Simulation summary

## glassy InGaZnO4, Ga atom (bonded to 5 O; to 6 O without the defect; 2.36 Å from the defect) at an O vacancy (charge 0; the missing O was bonded to 2 In and 2 Ga; nearest metals In at 1.6 Å, Ga at 2.0 Å, Ga at 2.4 Å, In at 2.6 Å and Zn at 2.9 Å)
HSE06 on r²SCAN geometries results
remark: such values missed their lab check; a learned potential made the glass
⁷¹Ga NMR quadrupolar coupling parameter C_Q: 14.7 MHz